DFT results

According to r2SCAN+rVV10, cubic Ir$_{2}$P(100) on tetragonal Pt$_{3}$Ge(101), lattice match 2 has an ideal work of separation of 4.19 J m-2, a d$_{min}$ (film–substrate) of 2.43 Å and a contact potential difference Φ(Ir$_{2}$P) − Φ(Pt$_{3}$Ge) of -0.287 eV.

According to r2SCAN+rVV10, rhombohedral Ni$_{3}$Se$_{2}$(01$\bar{1}$2) on orthorhombic BaSiO$_{3}$(001) (remark: this method failed a lab check: work of separation) has an ideal work of separation of 0.344 J m-2.

At the r2SCAN+rVV10 level, C-terminated WC(0001) covered by CoAl(110) shows an ideal work of separation of 5.83 J m-2, an effective work of adhesion min(W$_{sep}$, 2γ_metal) of 5.35 J m-2, a wetting angle of 0 degrees and an interfacial distance of 1.35 Å.

According to r2SCAN+rVV10, cubic Cu$_{3}$Au(111) on cubic Cu(111) has an ideal work of separation of 3.05 J m-2, a d$_{min}$ (film–substrate) of 2.35 Å and a contact potential difference Φ(Cu$_{3}$Au) − Φ(Cu) of 0.0569 eV.

At the r2SCAN+rVV10 level, cubic KBr(110) on orthorhombic Ca$_{3}$AsN(100) shows an ideal work of separation of 0.642 J m-2, a d$_{min}$ (film–substrate) of 3.17 Å and an interfacial dipole shift of -0.679 eV.

At the r2SCAN+rVV10 level, Pnma AlO2H(100) on I-42d CuInSe2(101) shows an ideal work of separation of 0.249 J m-2, a d$_{min}$ (film–substrate) of 2.33 Å and an interfacial dipole shift of -0.655 eV.

According to r2SCAN+rVV10, R-3m KLaO2(10-14) on I-42d CuInS2(110) has an ideal work of separation of 0.689 J m-2, a d$_{min}$ (film–substrate) of 2.05 Å and an interfacial dipole shift of -1.72 eV.

At the r2SCAN+rVV10 level, Cmcm NiB(010) on F-43m ZnTe(110) (remark: this method failed a lab check: work of separation) shows an ideal work of separation of 0.904 J m-2.

According to r2SCAN+rVV10, orthorhombic Ti$_{3}$B$_{4}$(001) on cubic Na$_{2}$Te(110), lattice match 2 (remark: this method failed a lab check: work of separation) has an ideal work of separation of 0.865 J m-2.

At the r2SCAN+rVV10 level, rhombohedral Sb(01$\bar{1}$5) on orthorhombic Ru$_{5}$Si$_{3}$(010) shows an ideal work of separation of 1.96 J m-2, a d$_{min}$ (film–substrate) of 2.52 Å and a contact potential difference Φ(Sb) − Φ(Ru$_{5}$Si$_{3}$) of -0.545 eV.

At the r2SCAN+rVV10 level, Fdd2 PtF4(100) on Fm-3m SrTe(100) shows an ideal work of separation of 1.43 J m-2, a d$_{min}$ (film–substrate) of 2.34 Å and an interfacial dipole shift of 5.16 eV.

At the r2SCAN+rVV10 level, tetragonal SrZnF$_{4}$(001) on tetragonal ZrO$_{2}$(001), lattice match 2 shows an ideal work of separation of 1.43 J m-2, a d$_{min}$ (film–substrate) of 1.91 Å and an interfacial dipole shift of -0.983 eV.

According to r2SCAN+rVV10, monoclinic TiS$_{3}$(001) on cubic AlAs(110) has an ideal work of separation of 0.227 J m-2, a d$_{min}$ (film–substrate) of 2.58 Å and an interfacial dipole shift of -0.527 eV.

According to r2SCAN+rVV10, orthorhombic Nb$_{2}$B$_{3}$(010) on cubic TaIr$_{3}$(110) has an ideal work of separation of 4.98 J m-2, a d$_{min}$ (film–substrate) of 2.38 Å and a contact potential difference Φ(Nb$_{2}$B$_{3}$) − Φ(TaIr$_{3}$) of -0.575 eV.

At the r2SCAN+rVV10 level, cubic LaSn$_{3}$(100) on tetragonal Zr$_{2}$Si(001) shows an ideal work of separation of 3.05 J m-2, a d$_{min}$ (film–substrate) of 2.93 Å and a contact potential difference Φ(LaSn$_{3}$) − Φ(Zr$_{2}$Si) of 0.420 eV.

According to r2SCAN+rVV10, cubic TiW(110) [bcc (110)] on cubic V(110) has an ideal work of separation of 5.12 J m-2, a d$_{min}$ (film–substrate) of 2.47 Å and a contact potential difference Φ(TiW) − Φ(V) of -0.384 eV.